First-principles data

Rb4Se3S [P3m1] was studied in PBE0, where its calculated band gap equals 2.86 eV.